Simulation summary

LDA run on Co-doped (10-12)[1-210] symmetric tilt grain boundary in hcp Ru, dopant on Ru site, 5.84 dopant atoms/nm² (remark: the functionals differ on the solute's moment) finished: moment on the Co solute atom = 0.68 μB